tetragonal Pb6CdSe7 in I4/mmm was studied in SevenNet-0 (machine-learned potential), where its formation energy equals -0.6 eV per atom.
YInGaAlSb4 in Pm was studied in PBEsol, where its formation energy equals -0.2 eV per atom.
Within LAK, hexagonal VPdGa in P-62m (remark: doubtful: it includes the strain energy of another functional's geometry) is found to have a formation energy of -0.3 eV per atom.
Within HSE06, Cs2HgIBr3 in Immm is found to have a computed smallest direct gap of 2.504 eV.
Within LDA, Sn3Si7 in I-4m2 is found to have a density of states within about 0.2 eV of the Fermi level of 0.138 states/eV per atom.
Within vdW-DF3-opt1, tetragonal ordered AlP0.8As0.2 in I-4m2 is found to have a computed smallest direct gap of 1.600 eV.
Within PBEsol, monoclinic CoIr3Ge4 in Pm is found to have a density of states within about 0.4 eV of the Fermi level of 0.617 states/eV per atom, a shear modulus (Hill average) of 60.43 GPa, a Young's modulus (Hill average) of 163.2 GPa, a highest zone-centre vibration of the computed cell of 275.2 cm⁻¹, an energy of mixing from CoGe and IrGe in the Pnma structure of 6.304 meV/atom and a Poisson's ratio (Hill average) of 0.350.
trigonal SrAg2Se2 in P-3m1 was studied in N12, where its lowest optical phonon at the zone centre (negative if imaginary) equals 52.59 cm⁻¹.
Within r²SCAN, hexagonal TaCuNi in P63/mmc (at the lattice parameters of TaIrNi) is found to have a resistivity times mean free path, ρλ (in the basal plane) of 13.20 10⁻¹⁶ Ω m² and a resistivity times mean free path, ρλ (along c) of 6.340 10⁻¹⁶ Ω m².
hexagonal Sc3N in P63/mcm was studied in PBEsol, where its volume equals 18 Å³ per atom.
Within r²SCAN, CsRbBr2 in R-3m (at 3 GPa) is found to have a lattice constant a of 4.729 Å, a lattice constant c of 23.91 Å, a density of 4.068 g/cm³, a mean distance to the nearest neighbour of 3.341 Å and a mean distance from the Rb site to its 6 nearest neighbours of 3.301 Å.
rhombohedral Zn2Pb2SnS5 in R3m was studied in PBEsol, where its volume equals 21 Å³ per atom.
Within mBEEF, CaZrPt2Al in I-4m2 is found to have a density of states within about 0.2 eV of the Fermi level of 0.724 states/eV per atom.
Within PET-OMAD-S (machine-learned potential), rock-salt hafnium carbide (+2% (111) biaxial strain) is found to have a lowest optical phonon at the zone centre (negative if imaginary) of 363.4 cm⁻¹.
InPS3Se in P1 (+1.5% uniaxial strain along [001]) was studied in PBEsol (remark: without LO-TO splitting), where its highest zone-center phonon equals 535 cm⁻¹.
Within PBEsol, monoclinic HfPtHg in P21/m is found to have a volume of 18 Å³ per atom.
cubic CoIn in Pm-3m (at the lattice parameters of RhIn) was studied in PBEsol+SOC, where its magnetic moment equals 0.3 μB per atom.
Within HSE06, monoclinic HfTiVSi6 in Cm is found to have a density of states within about 0.2 eV of the Fermi level of 0.331 states/eV per atom.
Measurements on unstrained AgAlTe2 (chalcopyrite, I-42d) find a band gap of 2.27 eV (300 K). chalcopyrite silver aluminum telluride (+1.6% uniaxial strain parallel to [110]) was studied in HSE06, where its computed smallest direct gap equals 2.029 eV.
Within r²SCAN, tetragonal VCo3Al2 in P4/mmm is found to have a volume of 12 Å³ per atom.
post-perovskite calcium stannate (-1% uniaxial strain parallel to [100]) was studied in r²SCAN, where its longest distance from Sn to its first shell of neighbours equals 2.098 Å and its mean transverse strain equals 0.162 %.
Within r²SCAN, monoclinic CdZn3W4O16 in P2 is found to have a lowest optical phonon at the zone centre (negative if imaginary) of 69.26 cm⁻¹, a mean electronic relative permittivity of 4.803 and a long-wavelength refractive index (mean over directions) of 2.192.
Within HISS, orthorhombic Mo2ZrN in Cmmm (at the lattice parameters of Hf2ZrN) is found to have a computed band gap of 0.0 eV.
Within r²SCAN+SOC, Cu2Sc2S3Te in C2 is found to have a volume of 20 Å³ per atom.
Pt5In in P-62m was studied in LDA (VWN), where its computed band gap equals 0.0 eV.
Within PBEsol, cubic Cd2AuAg in Fm-3m is found to have a density of states within about 0.2 eV of the Fermi level of 0.245 states/eV per atom, a mean Fermi velocity of 14.61 10⁵ m/s, a Drude plasma energy (mean over directions) of 8.720 eV and a resistivity times mean free path, ρλ (mean over directions) of 9.496 10⁻¹⁶ Ω m².
Within r²SCAN, Cd2SeTe in P-4m2 is found to have a density of 5.599 g/cm³, a mean distance to the nearest neighbour of 2.719 Å, a lattice constant a of 4.497 Å, a lattice constant c of 6.327 Å and a mean distance from the Cd site to its 4 nearest neighbours of 2.751 Å.
Zn4STe3 in Cm was studied in r²SCAN (remark: without LO-TO splitting), where its highest zone-center phonon equals 289 cm⁻¹.
Within GFN1-xTB (tight binding), 1T-NbSe2 in P-3m1 is found to have a density of states within about 0.2 eV of the Fermi level of 1.212 states/eV per atom and a mean Fermi velocity of 2.047 10⁵ m/s.
Within PBEsol, monoclinic Cs2WO2S2 in C2/c ((001) biaxial strain, ε∥ = -2.25%, ε⊥ = 0) (remark: without LO-TO splitting) is found to have a highest zone-center phonon of 892 cm⁻¹.
Within PBEsol, monoclinic ordered Rb1.25K0.75S in Pm is found to have a formation energy of -1.0 eV per atom.
monoclinic K5AuBr4 in C2/m was studied in PBEsol, where its lowest optical phonon at the zone centre (negative if imaginary) equals 34.05 cm⁻¹, its mean electronic relative permittivity equals 2.868 and its long-wavelength refractive index (mean over directions) equals 1.693.